Computed values

Q: What does DFT (PBEsol) give for rhombohedral InB₄NP₄ [R3m, No. 160] (keeping the InB₄NAs₄ lattice) (remark: without LO-TO splitting)?
A: The highest-frequency Γ mode without LO–TO splitting is 875 1/cm.